With LDA, we obtain for LiMg<sub>3</sub>Rh<sub>4</sub>Zn<sub>4</sub> (Cm) (remark: doubtful: it includes the strain energy of another functional's geometry) a mixing energy relative to MgRhZn and LiRhZn in the Amm2 structure of 13.25 meV atom⁻¹.